{"formula": "CuAl2", "sg": "I4/mcm", "case": "free-standing 0.75 nm thick (101) film, 12 atomic layers, both faces Al-terminated and cut 0.34 Å above the next Cu layer, with 4.3 F atoms/nm² adsorbed in an ordered layer on the top face, 300 K, current along [1-1-1]", "xc": "DFT (r2SCAN)", "remark": "not checked against measurements", "ballistic conductance per unit width [G₀/nm]": 5.75, "area-specific ballistic conductance G_bal/A [×10¹⁵ S/m²]": 0.595, "area-normalized ballistic conductance relative to bulk": 0.623, "conductivity relative to bulk at the same constant relaxation time": 0.302, "fraction of the adsorbate-free film's ballistic conductance along the same lattice direction": 0.923}
{"formula": "Os2Al3", "sg": "I4/mmm", "case": "self-supporting film (orientation (001), thickness 0.71 nm), slab of 5 atomic planes cleaved to leave Al 1.26 Å above the underlying Os plane on each face, conduction along [110] at 300 K", "xc": "RPBE on rescaled r²SCAN geometries", "remark": "not checked against measurements", "ballistic conductance per unit width [G₀/nm]": 4.25, "area-specific ballistic conductance G_bal/A [×10¹⁵ S/m²]": 0.459, "area-normalized ballistic conductance relative to bulk": 0.824, "conductivity relative to bulk at the same constant relaxation time": 0.997}
{"formula": "ZrSi2", "sg": "Cmcm", "case": "free-standing 0.55 nm thick (001) film, 3 atomic layers, 300 K, current along [100]", "xc": "PBEsol on rescaled r²SCAN geometries", "remark": "not checked against measurements", "G_ball/W (ΔEF = -0.2 eV) [G₀/nm]": 4.74, "G_ball/W (ΔEF = -0.1 eV) [G₀/nm]": 4.97, "G_ball/W (ΔEF = +0.1 eV) [G₀/nm]": 5.30, "G_ball/W (ΔEF = +0.2 eV) [G₀/nm]": 4.86}
{"formula": "OsSi", "sg": "Pm-3m", "case": "free-standing 1.03 nm thick (100) film, 7 atomic layers, both faces Si-terminated, 300 K, current along [010]", "xc": "DFT (r2SCAN)", "remark": "not checked against measurements; magnetic here, unlike the bulk, perhaps spuriously; functionals differ widely on its moments", "ballistic conductance per unit width [G₀/nm]": 7.56, "area-specific ballistic conductance G_bal/A [×10¹⁵ S/m²]": 0.569, "area-normalized ballistic conductance relative to bulk": 1.31, "conductivity relative to bulk at the same constant relaxation time": 0.602, "ratio of majority-spin to total ballistic conductance [%]": 45}
{"formula": "Al2Sc", "sg": "Fd-3m", "case": "self-supporting film (orientation (110), thickness 1.16 nm), 9 atomic layers thick, Al-terminated top and bottom, current in the [1-10] direction at 300 K", "xc": "RPBE on rescaled r²SCAN geometries", "remark": "not checked against measurements", "G_ball/W (ΔEF = -0.2 eV) [G₀/nm]": 9.00, "G_ball/W (ΔEF = -0.1 eV) [G₀/nm]": 8.60, "G_ball/W (ΔEF = +0.1 eV) [G₀/nm]": 6.04, "G_ball/W (ΔEF = +0.2 eV) [G₀/nm]": 6.67}
{"formula": "NbAs", "sg": "I41md", "case": "self-supporting film (orientation (001), thickness 4.12 nm), asymmetric slab of 28 atomic layers, Nb-terminated top surface, 300 K, transport along the higher-conductivity in-plane <100> direction", "xc": "RPBE on rescaled r²SCAN geometries", "remark": "not checked against measurements", "G_ball/W (ΔEF = -0.2 eV) [G₀/nm]": 15.0, "G_ball/W (ΔEF = -0.1 eV) [G₀/nm]": 11.6, "G_ball/W (ΔEF = +0.1 eV) [G₀/nm]": 7.22, "G_ball/W (ΔEF = +0.2 eV) [G₀/nm]": 8.98}
{"formula": "Al3Ti", "sg": "I4/mmm", "case": "self-supporting film (orientation (112), thickness 2.28 nm), TiAl3-type structure, 10 atomic layers, 300 K, conduction along [1-10]", "xc": "RPBE on rescaled r²SCAN geometries", "remark": "not checked against measurements; functionals differ widely on its moments", "G_ball/W (ΔEF = -0.2 eV) [G₀/nm]": 10.2, "G_ball/W (ΔEF = -0.1 eV) [G₀/nm]": 9.75, "G_ball/W (ΔEF = +0.1 eV) [G₀/nm]": 8.16, "G_ball/W (ΔEF = +0.2 eV) [G₀/nm]": 8.38}
{"formula": "ScAl", "sg": "Pm-3m", "case": "self-supporting film (orientation (110), thickness 0.95 nm), at 300 K, for charge transport in the [001] direction in a slab of 4 atomic planes", "xc": "RPBE on rescaled r²SCAN geometries", "remark": "not checked against measurements", "ballistic conductance per unit width [G₀/nm]": 5.42, "area-specific ballistic conductance G_bal/A [×10¹⁵ S/m²]": 0.435, "area-normalized ballistic conductance relative to bulk": 1.15, "conductivity relative to bulk at the same constant relaxation time": 0.923}
{"formula": "TaSi2", "sg": "P6222", "case": "self-supporting film (orientation (10-11), thickness 0.43 nm), [1-210] transport at 300 K, 11-atomic-layer slab with two Si-terminated surfaces, each cleaved 0.67 Å above the underlying Si layer", "xc": "PBEsol on rescaled r²SCAN geometries", "remark": "not checked against measurements; functionals differ widely on its moments", "G_ball/W (ΔEF = -0.2 eV) [G₀/nm]": 2.13, "G_ball/W (ΔEF = -0.1 eV) [G₀/nm]": 1.88, "G_ball/W (ΔEF = +0.1 eV) [G₀/nm]": 1.78, "G_ball/W (ΔEF = +0.2 eV) [G₀/nm]": 1.75}
{"formula": "Pt", "sg": "Fm-3m", "case": "self-supporting film (orientation (111), thickness 1.13 nm), 5-atomic-layer slab, ordered O adsorption on the top side at a coverage of 7.5 × 10¹⁴ atoms/cm², conduction along [10-1] at 300 K", "xc": "RPBE on rescaled PBEsol geometries", "remark": "not checked against measurements", "G_ball/W (ΔEF = -0.2 eV) [G₀/nm]": 19.1, "G_ball/W (ΔEF = -0.1 eV) [G₀/nm]": 18.4, "G_ball/W (ΔEF = +0.1 eV) [G₀/nm]": 14.4, "G_ball/W (ΔEF = +0.2 eV) [G₀/nm]": 13.2}
{"formula": "NbP", "sg": "I41md", "case": "self-supporting film (orientation (112), thickness 0.66 nm), 6 atomic planes, asymmetric terminations, Nb-terminated upper surface with an ordered array of 3.4 O adatoms per nm², 300 K, current parallel to [1-10]", "xc": "PBEsol on rescaled r²SCAN geometries", "remark": "not checked against measurements", "G_ball/W (ΔEF = -0.2 eV) [G₀/nm]": 1.96, "G_ball/W (ΔEF = -0.1 eV) [G₀/nm]": 1.93, "G_ball/W (ΔEF = +0.1 eV) [G₀/nm]": 2.09, "G_ball/W (ΔEF = +0.2 eV) [G₀/nm]": 2.70}
{"formula": "OsAl", "sg": "Pm-3m", "case": "free-standing 1.12 nm thick (111) film, 13 atomic layers, both faces Al-terminated, 300 K, current along [1-21]", "xc": "PBEsol + non-self-consistent spin-orbit coupling on rescaled r²SCAN geometries", "remark": "not checked against measurements", "ballistic conductance per unit width [G₀/nm]": 9.82, "area-specific ballistic conductance G_bal/A [×10¹⁵ S/m²]": 0.677, "area-normalized ballistic conductance relative to bulk": 0.542, "conductivity relative to bulk at the same constant relaxation time": 0.278}
{"formula": "TaC", "sg": "Fm-3m", "case": "free-standing 0.89 nm thick (100) film, 4 atomic layers, 300 K, current along [011]", "xc": "DFT (r2SCAN)", "remark": "not checked against measurements", "G_ball/W (ΔEF = -0.2 eV) [G₀/nm]": 11.1, "G_ball/W (ΔEF = -0.1 eV) [G₀/nm]": 11.4, "G_ball/W (ΔEF = +0.1 eV) [G₀/nm]": 11.8, "G_ball/W (ΔEF = +0.2 eV) [G₀/nm]": 12.0}
{"formula": "Cu", "sg": "Fm-3m", "case": "self-supporting film (orientation (110), thickness 1.14 nm), 9-atomic-layer slab, ordered H adsorption on the top side at a coverage of 5.5 × 10¹⁴ atoms/cm², conduction along [001] at 300 K", "xc": "DFT (r2SCAN)", "remark": "not checked against measurements", "G_ball/W (ΔEF = -0.2 eV) [G₀/nm]": 9.95, "G_ball/W (ΔEF = -0.1 eV) [G₀/nm]": 11.1, "G_ball/W (ΔEF = +0.1 eV) [G₀/nm]": 11.0, "G_ball/W (ΔEF = +0.2 eV) [G₀/nm]": 11.5}
{"formula": "Ru", "sg": "P63/mmc", "case": "self-supporting film (orientation (11-20), thickness 0.68 nm), 5-atomic-layer slab, ordered H adsorption on the top side at a coverage of 5 × 10¹⁴ atoms/cm², conduction along [1-100] at 300 K", "xc": "DFT (r2SCAN)", "remark": "not checked against measurements; magnetic here, unlike the bulk, perhaps spuriously; functionals differ widely on its moments", "G_ball/W (ΔEF = -0.2 eV) [G₀/nm]": 6.09, "G_ball/W (ΔEF = -0.1 eV) [G₀/nm]": 5.87, "G_ball/W (ΔEF = +0.1 eV) [G₀/nm]": 4.75, "G_ball/W (ΔEF = +0.2 eV) [G₀/nm]": 4.01}
{"formula": "PdSi", "sg": "Pnma", "case": "self-supporting film (orientation (001), thickness 0.61 nm), slab of 8 atomic planes cleaved to leave Si 0.73 Å above the underlying Pd plane on each face, conduction along [010] at 300 K", "xc": "PBEsol on rescaled r²SCAN geometries", "remark": "not checked against measurements", "ballistic conductance per unit width [G₀/nm]": 5.75, "area-specific ballistic conductance G_bal/A [×10¹⁵ S/m²]": 0.731, "area-normalized ballistic conductance relative to bulk": 1.46, "conductivity relative to bulk at the same constant relaxation time": 1.29}
{"formula": "HfN", "sg": "Fm-3m", "case": "self-supporting film (orientation (100), thickness 2.25 nm), at 300 K, for charge transport in the [001] direction in a slab of 10 atomic planes", "xc": "DFT (r2SCAN)", "remark": "not checked against measurements", "ballistic conductance per unit width [G₀/nm]": 27.2, "area-specific ballistic conductance G_bal/A [×10¹⁵ S/m²]": 0.936, "area-normalized ballistic conductance relative to bulk": 0.874, "conductivity relative to bulk at the same constant relaxation time": 0.781}
{"formula": "MoP", "sg": "P-6m2", "case": "self-supporting film (orientation (11-20), thickness 1.13 nm), 7-atomic-layer slab, ordered O adsorption on the top side at a coverage of 5.6 × 10¹⁴ atoms/cm², conduction along [0001] at 300 K", "xc": "RPBE on rescaled r²SCAN geometries", "remark": "not checked against measurements; functionals differ widely on its moments", "G_ball/W (ΔEF = -0.2 eV) [G₀/nm]": 7.60, "G_ball/W (ΔEF = -0.1 eV) [G₀/nm]": 6.45, "G_ball/W (ΔEF = +0.1 eV) [G₀/nm]": 7.56, "G_ball/W (ΔEF = +0.2 eV) [G₀/nm]": 6.68}
{"formula": "AuAl2", "sg": "Fm-3m", "case": "self-supporting film (orientation (110), thickness 0.42 nm), at 300 K, for charge transport in the [1-10] direction in a slab of 2 atomic planes", "xc": "RPBE on rescaled r²SCAN geometries", "remark": "not checked against measurements", "G_ball/W (ΔEF = -0.2 eV) [G₀/nm]": 3.77, "G_ball/W (ΔEF = -0.1 eV) [G₀/nm]": 3.53, "G_ball/W (ΔEF = +0.1 eV) [G₀/nm]": 3.13, "G_ball/W (ΔEF = +0.2 eV) [G₀/nm]": 3.56}
{"formula": "TiSi", "sg": "Pnma", "case": "free-standing 1.95 nm thick (100) film, 24 atomic layers, both faces Ti-terminated and cut 0.86 Å above the next Si layer, 300 K, current along [001]", "xc": "DFT (r2SCAN)", "remark": "not checked against measurements; very sensitive to the Fermi level", "G_ball/W (ΔEF = -0.2 eV) [G₀/nm]": 7.98, "G_ball/W (ΔEF = -0.1 eV) [G₀/nm]": 5.69, "G_ball/W (ΔEF = +0.1 eV) [G₀/nm]": 7.26, "G_ball/W (ΔEF = +0.2 eV) [G₀/nm]": 7.66}
{"formula": "Pt2Si", "sg": "I4/mmm", "case": "self-supporting film (orientation (112), thickness 0.41 nm), at 300 K, for charge transport in the [11-1] direction in a slab of 2 atomic planes", "xc": "DFT (r2SCAN)", "remark": "not checked against measurements", "ballistic conductance per unit width [G₀/nm]": 5.69, "area-specific ballistic conductance G_bal/A [×10¹⁵ S/m²]": 1.08, "area-normalized ballistic conductance relative to bulk": 1.35, "conductivity relative to bulk at the same constant relaxation time": 0.966}
{"formula": "Ni2Si", "sg": "Pnma", "case": "self-supporting film (orientation (100), thickness 1.23 nm), [010] transport at 300 K, 30-atomic-layer slab with two Ni-terminated surfaces, each cleaved 0.63 Å above the underlying Ni layer", "xc": "DFT (r2SCAN)", "remark": "not checked against measurements", "ballistic conductance per unit width [G₀/nm]": 8.13, "area-specific ballistic conductance G_bal/A [×10¹⁵ S/m²]": 0.510, "area-normalized ballistic conductance relative to bulk": 0.784, "conductivity relative to bulk at the same constant relaxation time": 0.576}
{"formula": "Pd2Al3", "sg": "P-3m1", "case": "self-supporting film (orientation (11-20), thickness 1.05 nm), at 300 K, for charge transport in the [0001] direction in a slab of 5 atomic planes", "xc": "PBEsol + non-self-consistent spin-orbit coupling on rescaled r²SCAN geometries", "remark": "not checked against measurements", "G_ball/W (ΔEF = -0.2 eV) [G₀/nm]": 8.02, "G_ball/W (ΔEF = -0.1 eV) [G₀/nm]": 7.29, "G_ball/W (ΔEF = +0.1 eV) [G₀/nm]": 5.94, "G_ball/W (ΔEF = +0.2 eV) [G₀/nm]": 6.05}
{"formula": "Pd2Si", "sg": "P-62m", "case": "free-standing 1.68 nm thick (10-10) film, 21 atomic layers, both faces Pd-terminated and cut 0.34 Å above the next Si layer, 300 K, current along [1-210]", "xc": "PBEsol + non-self-consistent spin-orbit coupling on rescaled r²SCAN geometries", "remark": "not checked against measurements", "G_ball/W (ΔEF = -0.2 eV) [G₀/nm]": 7.53, "G_ball/W (ΔEF = -0.1 eV) [G₀/nm]": 6.09, "G_ball/W (ΔEF = +0.1 eV) [G₀/nm]": 5.77, "G_ball/W (ΔEF = +0.2 eV) [G₀/nm]": 6.17}
{"formula": "TiAl", "sg": "P4/mmm", "case": "self-supporting film (orientation (110), thickness 1.27 nm), Miller indices of the four-atom cell, 9-layer slab, Al-terminated on both sides, 300 K, transport along [001]", "xc": "RPBE on rescaled r²SCAN geometries", "remark": "not checked against measurements; a lower magnetic state may have been missed", "ballistic conductance per unit width [G₀/nm]": 8.53, "area-specific ballistic conductance G_bal/A [×10¹⁵ S/m²]": 0.516, "area-normalized ballistic conductance relative to bulk": 0.721, "conductivity relative to bulk at the same constant relaxation time": 0.596}
{"formula": "PtAl2", "sg": "Fm-3m", "case": "free-standing 1.25 nm thick (110) film, 6 atomic layers, 300 K, current along [001]", "xc": "RPBE on rescaled r²SCAN geometries", "remark": "not checked against measurements", "G_ball/W (ΔEF = -0.2 eV) [G₀/nm]": 12.9, "G_ball/W (ΔEF = -0.1 eV) [G₀/nm]": 12.8, "G_ball/W (ΔEF = +0.1 eV) [G₀/nm]": 11.3, "G_ball/W (ΔEF = +0.2 eV) [G₀/nm]": 10.4}
{"formula": "HfSi2", "sg": "Cmcm", "case": "free-standing 2.43 nm thick (010) film, 16 atomic layers, both faces Si-terminated and cut 2.10 Å above the next Hf layer, 300 K, current along [001]", "xc": "RPBE on rescaled r²SCAN geometries", "remark": "not checked against measurements", "ballistic conductance per unit width [G₀/nm]": 14.1, "area-specific ballistic conductance G_bal/A [×10¹⁵ S/m²]": 0.445, "area-normalized ballistic conductance relative to bulk": 1.04, "conductivity relative to bulk at the same constant relaxation time": 0.977}
{"formula": "PtSi", "sg": "Pnma", "case": "free-standing 0.84 nm thick (100) film, 12 atomic layers, both faces Si-terminated and cut 0.96 Å above the next Pt layer, 300 K, current along [001]", "xc": "PBEsol on rescaled r²SCAN geometries", "remark": "not checked against measurements", "G_ball/W (ΔEF = +0.2 eV) [G₀/nm]": 4.16}
{"formula": "CoSi", "sg": "P213", "case": "self-supporting film (orientation (110), thickness 0.62 nm), 12 layers, Si on both surfaces, cut plane 0.58 Å above the next Co/Si layer, 3.7 O per nm² as an ordered adlayer on the top surface, 300 K, current in the [001] direction", "xc": "PBEsol on rescaled r²SCAN geometries", "remark": "not checked against measurements; functionals differ widely on its moments", "G_ball/W (ΔEF = -0.2 eV) [G₀/nm]": 2.26, "G_ball/W (ΔEF = -0.1 eV) [G₀/nm]": 2.83, "G_ball/W (ΔEF = +0.1 eV) [G₀/nm]": 2.31, "G_ball/W (ΔEF = +0.2 eV) [G₀/nm]": 2.56}
{"formula": "Cu2Al3", "sg": "P-3m1", "case": "self-supporting film (orientation (10-10), thickness 1.84 nm), 16 atomic layers thick, Al-terminated top and bottom, current in the [0001] direction at 300 K", "xc": "RPBE on rescaled r²SCAN geometries", "remark": "not checked against measurements", "ballistic conductance per unit width [G₀/nm]": 9.74, "area-specific ballistic conductance G_bal/A [×10¹⁵ S/m²]": 0.401, "area-normalized ballistic conductance relative to bulk": 0.654, "conductivity relative to bulk at the same constant relaxation time": 0.426}
{"formula": "Ni", "sg": "Fm-3m", "case": "free-standing 1.1 nm thick (110) film, 9 atomic layers, 300 K, current along [001]", "xc": "DFT (PBEsol)", "remark": "not checked against measurements", "ballistic conductance per unit width [G₀/nm]": 19.4, "area-specific ballistic conductance G_bal/A [×10¹⁵ S/m²]": 1.36, "area-normalized ballistic conductance relative to bulk": 0.703, "conductivity relative to bulk at the same constant relaxation time": 0.637, "ratio of majority-spin to total ballistic conductance [%]": 33}
{"formula": "PtAl", "sg": "P213", "case": "self-supporting film (orientation (100), thickness 0.73 nm), 6 atomic layers, Al/Pt termination on both surfaces, each cut 0.92 Å above the next Al/Pt layer, ordered F adlayer on the top surface at 4.2 atoms/nm², T = 300 K, transport along the lower-conductance in-plane <100> direction", "xc": "RPBE on rescaled r²SCAN geometries", "remark": "not checked against measurements", "G_ball/W (ΔEF = -0.2 eV) [G₀/nm]": 3.51, "G_ball/W (ΔEF = -0.1 eV) [G₀/nm]": 3.28, "G_ball/W (ΔEF = +0.1 eV) [G₀/nm]": 3.98, "G_ball/W (ΔEF = +0.2 eV) [G₀/nm]": 4.60}